1. K2SnSi3O9 (space group R3): DFT-r2SCAN B/G ratio 1.14, longitudinal wave velocity 5.80 km s⁻¹, transverse elastic wave velocity vt 3.69 km s⁻¹, vm 4.06 km s⁻¹, Debye temperature θD 493 K, κL,min 1.2 W m-1 K-1
2. AgAuBaGeSe4 (space group C2): r2SCAN+rVV10 B/G ratio 2.88, longitudinal wave velocity 2.89 km s⁻¹, transverse elastic wave velocity vt 1.41 km s⁻¹, vm 1.58 km s⁻¹, Debye temperature θD 157 K, κL,min 0.35 W m-1 K-1
3. CoMg3Sc4 (space group P4/mmm): DFT-r2SCAN (remark: metallic, and in good metals electrons carry most of the heat) B/G ratio 1.65, longitudinal wave velocity 5.85 km s⁻¹, transverse elastic wave velocity vt 3.39 km s⁻¹, vm 3.76 km s⁻¹, Debye temperature θD 403 K, κL,min 0.91 W m-1 K-1
4. Ca3ZnGe3 (space group C2/m): DFT-r2SCAN (remark: metallic, and in good metals electrons carry most of the heat) B/G ratio 1.35, longitudinal wave velocity 5.07 km s⁻¹, transverse elastic wave velocity vt 3.09 km s⁻¹, vm 3.42 km s⁻¹, Debye temperature θD 359 K, κL,min 0.78 W m-1 K-1
5. PdAg2Au8 (space group C2/m): DFT-r2SCAN (remark: metallic, and in good metals electrons carry most of the heat) B/G ratio 5.35, longitudinal wave velocity 3.32 km s⁻¹, transverse elastic wave velocity vt 1.28 km s⁻¹, vm 1.46 km s⁻¹, Debye temperature θD 168 K, κL,min 0.49 W m-1 K-1
6. CuInSe4Si (space group I-4): r2SCAN+rVV10 B/G ratio 2.02, longitudinal wave velocity 3.73 km s⁻¹, transverse elastic wave velocity vt 2.04 km s⁻¹, vm 2.27 km s⁻¹, Debye temperature θD 233 K, κL,min 0.51 W m-1 K-1
7. Au2Ga2Mg (space group P6_3/mmc): DFT-r2SCAN (remark: metallic, and in good metals electrons carry most of the heat) B/G ratio 10.2, longitudinal wave velocity 3.24 km s⁻¹, transverse elastic wave velocity vt 0.95 km s⁻¹, vm 1.09 km s⁻¹, Debye temperature θD 120 K, κL,min 0.39 W m-1 K-1
8. Ba2Br5Cs (space group P2_1/c): r2SCAN+rVV10 B/G ratio 2.03, longitudinal wave velocity 2.71 km s⁻¹, transverse elastic wave velocity vt 1.48 km s⁻¹, vm 1.65 km s⁻¹, Debye temperature θD 148 K, κL,min 0.29 W m-1 K-1
9. CuMnPt2 (space group P4/mmm): DFT-r2SCAN (remark: metallic, and in good metals electrons carry most of the heat) B/G ratio 2.73, longitudinal wave velocity 4.38 km s⁻¹, transverse elastic wave velocity vt 2.17 km s⁻¹, vm 2.44 km s⁻¹, Debye temperature θD 301 K, κL,min 0.83 W m-1 K-1
10. AgAuGa2Te4 (space group I-4): r2SCAN+rVV10 B/G ratio 2.79, longitudinal wave velocity 3.44 km s⁻¹, transverse elastic wave velocity vt 1.70 km s⁻¹, vm 1.91 km s⁻¹, Debye temperature θD 183 K, κL,min 0.40 W m-1 K-1
11. TaSbF10 (space group P-1): r2SCAN+rVV10 B/G ratio 1.36, longitudinal wave velocity 2.64 km s⁻¹, transverse elastic wave velocity vt 1.61 km s⁻¹, vm 1.78 km s⁻¹, Debye temperature θD 218 K, κL,min 0.55 W m-1 K-1
12. AuS2Sb (space group C2/c): r2SCAN+rVV10 B/G ratio 2.15, longitudinal wave velocity 2.11 km s⁻¹, transverse elastic wave velocity vt 1.13 km s⁻¹, vm 1.26 km s⁻¹, Debye temperature θD 129 K, κL,min 0.28 W m-1 K-1
13. MgScYZn (space group P4mm): DFT-r2SCAN (remark: metallic, and in good metals electrons carry most of the heat) B/G ratio 1.76, longitudinal wave velocity 4.96 km s⁻¹, transverse elastic wave velocity vt 2.82 km s⁻¹, vm 3.14 km s⁻¹, Debye temperature θD 329 K, κL,min 0.73 W m-1 K-1
14. MgN2STi4 (space group P-6m2): DFT-r2SCAN (remark: metallic, and in good metals electrons carry most of the heat) B/G ratio 1.45, longitudinal wave velocity 7.80 km s⁻¹, transverse elastic wave velocity vt 4.68 km s⁻¹, vm 5.18 km s⁻¹, Debye temperature θD 649 K, κL,min 1.7 W m-1 K-1
15. NbO8Sr6 (space group Fm-3m): DFT-r2SCAN B/G ratio 1.65, longitudinal wave velocity 5.95 km s⁻¹, transverse elastic wave velocity vt 3.44 km s⁻¹, vm 3.82 km s⁻¹, Debye temperature θD 441 K, κL,min 1.1 W m-1 K-1
16. AlNi4Zn (space group C2/m): DFT-r2SCAN (remark: metallic, and in good metals electrons carry most of the heat) B/G ratio 2.87, longitudinal wave velocity 5.84 km s⁻¹, transverse elastic wave velocity vt 2.85 km s⁻¹, vm 3.20 km s⁻¹, Debye temperature θD 426 K, κL,min 1.3 W m-1 K-1
17. BaCuIn2 (space group Cmcm): DFT-r2SCAN (remark: metallic, and in good metals electrons carry most of the heat) B/G ratio 1.89, longitudinal wave velocity 3.35 km s⁻¹, transverse elastic wave velocity vt 1.87 km s⁻¹, vm 2.08 km s⁻¹, Debye temperature θD 206 K, κL,min 0.44 W m-1 K-1
18. C21H44LiN3Si2 (space group P1): r2SCAN+rVV10 B/G ratio 1.87, longitudinal wave velocity 3.73 km s⁻¹, transverse elastic wave velocity vt 2.09 km s⁻¹, vm 2.32 km s⁻¹, Debye temperature θD 340 K, κL,min 1.1 W m-1 K-1
19. Ba2O4Rh (space group I4_1/acd): DFT-r2SCAN (remark: metallic, and in good metals electrons carry most of the heat) B/G ratio 2.35, longitudinal wave velocity 5.16 km s⁻¹, transverse elastic wave velocity vt 2.69 km s⁻¹, vm 3.01 km s⁻¹, Debye temperature θD 361 K, κL,min 0.95 W m-1 K-1
20. C17H14CuN5S (space group P-1): r2SCAN+rVV10 B/G ratio 2.71, longitudinal wave velocity 3.61 km s⁻¹, transverse elastic wave velocity vt 1.79 km s⁻¹, vm 2.01 km s⁻¹, Debye temperature θD 275 K, κL,min 0.84 W m-1 K-1
21. MnSnTe4Tl2 (space group I-42m): r2SCAN+rVV10 B/G ratio 1.83, longitudinal wave velocity 2.57 km s⁻¹, transverse elastic wave velocity vt 1.44 km s⁻¹, vm 1.61 km s⁻¹, Debye temperature θD 150 K, κL,min 0.30 W m-1 K-1
22. BLaO5Si (space group P3_1): DFT-r2SCAN B/G ratio 2.17, longitudinal wave velocity 7.19 km s⁻¹, transverse elastic wave velocity vt 3.84 km s⁻¹, vm 4.29 km s⁻¹, Debye temperature θD 565 K, κL,min 1.6 W m-1 K-1
23. Ga2SeS (space group P-3m1): r2SCAN+rVV10 B/G ratio 1.61, longitudinal wave velocity 3.73 km s⁻¹, transverse elastic wave velocity vt 2.17 km s⁻¹, vm 2.41 km s⁻¹, Debye temperature θD 252 K, κL,min 0.55 W m-1 K-1
24. Al2Ni4Sc3 (space group C2/m): DFT-r2SCAN (remark: metallic, and in good metals electrons carry most of the heat) B/G ratio 2.54, longitudinal wave velocity 5.72 km s⁻¹, transverse elastic wave velocity vt 2.91 km s⁻¹, vm 3.26 km s⁻¹, Debye temperature θD 389 K, κL,min 1.0 W m-1 K-1
25. MgInCrS4 (space group Imma): DFT-r2SCAN B/G ratio 2.43, longitudinal wave velocity 5.76 km s⁻¹, transverse elastic wave velocity vt 2.97 km s⁻¹, vm 3.32 km s⁻¹, Debye temperature θD 360 K, κL,min 0.86 W m-1 K-1
26. Zr3CSb (space group Cmcm): DFT-r2SCAN (remark: metallic, and in good metals electrons carry most of the heat) B/G ratio 1.73, longitudinal wave velocity 5.90 km s⁻¹, transverse elastic wave velocity vt 3.37 km s⁻¹, vm 3.74 km s⁻¹, Debye temperature θD 419 K, κL,min 0.99 W m-1 K-1
27. NbGe2 (space group P6422): DFT-r2SCAN (remark: metallic, and in good metals electrons carry most of the heat) B/G ratio 1.33, longitudinal wave velocity 6.16 km s⁻¹, transverse elastic wave velocity vt 3.77 km s⁻¹, vm 4.16 km s⁻¹, Debye temperature θD 490 K, κL,min 1.2 W m-1 K-1
28. brannerite-type MgV2O6 (space group C2/m): r2SCAN+rVV10 B/G ratio 1.51, longitudinal wave velocity 5.11 km s⁻¹, transverse elastic wave velocity vt 3.03 km s⁻¹, vm 3.36 km s⁻¹, Debye temperature θD 433 K, κL,min 1.2 W m-1 K-1
29. CrLaO6Sb (space group Cc): r2SCAN+U B/G ratio 2.58, longitudinal wave velocity 6.20 km s⁻¹, transverse elastic wave velocity vt 3.13 km s⁻¹, vm 3.51 km s⁻¹, Debye temperature θD 441 K, κL,min 1.2 W m-1 K-1
30. La2MnN3 (space group Immm): DFT-r2SCAN B/G ratio 1.79, longitudinal wave velocity 6.17 km s⁻¹, transverse elastic wave velocity vt 3.49 km s⁻¹, vm 3.88 km s⁻¹, Debye temperature θD 466 K, κL,min 1.2 W m-1 K-1
31. ClNa3O4W (space group P4/nmm): DFT-r2SCAN B/G ratio 1.66, longitudinal wave velocity 4.27 km s⁻¹, transverse elastic wave velocity vt 2.47 km s⁻¹, vm 2.74 km s⁻¹, Debye temperature θD 321 K, κL,min 0.79 W m-1 K-1
32. Al6Ba2Sr3 (space group P-6m2): DFT-r2SCAN (remark: metallic, and in good metals electrons carry most of the heat) B/G ratio 1.80, longitudinal wave velocity 4.09 km s⁻¹, transverse elastic wave velocity vt 2.31 km s⁻¹, vm 2.57 km s⁻¹, Debye temperature θD 245 K, κL,min 0.50 W m-1 K-1